- amorphous InGaZnO$_{4}$ (a-InGaZnO$_{4}$), O atom (neighbours Zn at 1.86 Å (which has 4 O), Ga at 2.03 Å (6 O), Zn at 2.11 Å (5 O), In at 2.24 Å (6 O)), melt-quench model no. 7, without defects, 1 eV smearing, energy calibration from the experimental ZnO peak position: r2SCAN with a full core hole (remark: such values missed their lab check; a learned potential made the glass) O K-edge absorption onset at a cross section of 0.25 Mb 532.26 eV, O K-edge XAS centroid (528–548 eV) 538.55 eV, photon energy of the 1st of 2 absorption maxima at the oxygen K edge 534.9 eV, E$_{peak}$ (O K-edge XAS, 2nd of 2 peaks) 537.6 eV